Computed values

## amorphous SiO<sub>2</sub> slab with an areal density of 4.1 OH per nm², etch step (*O)SiF3 + HF(g) + HF(g) → *OH + HF(g) + SiF4(g) (HF breaking the last Si-O back bond, with a second HF as the proton's relay; once the site has reacted with 2 HF), at a site where one Si atom starts bonded to F at 1.56, F at 1.57, F at 1.57, O at 1.60 Å, 1.45 nm² cell
ωB97M-V//r2SCAN+rVV10 with a CCSD(T) cluster correction results
remark: not checked against measurements; a better way to the gas may need less; one patch of a glass that a learned potential made; one site of one small amorphous model; the surface is metastable, as it has a lower form
desorption energy (E<sub>des</sub>) of both product molecules: 0.72 eV